When silicon incorporated on the tellurium sublattice in hexagonal cadmium telluride (1 of 18 replaced) is calculated with SOGGA (remark: doubtful: it includes the strain energy of another functional's geometry), the ΔE_sub is 3.15 eV.
We ran DFT-PBEsol on bismuth incorporated on the tin sublattice in a sheet of SnTeS₄ (1 of 12 replaced) (remark: doubtful) and found that its ΔE_sub is 0.96 eV.
We ran DFT-HSE06 on Y substituting for Eu in EuMg2Sb2 [P-3m1] (1 in 6) (remark: doubtful: it includes the strain energy of another functional's geometry) and found that its ΔE_sub is 0.86 eV.
We ran PET-OMat-S (machine-learned potential) on platinum incorporated on the gold sublattice in hexagonal Zr₄AuSnC₂ [P6̄m2] (1 of 4 replaced) and found that its ΔE_sub is -0.36 eV.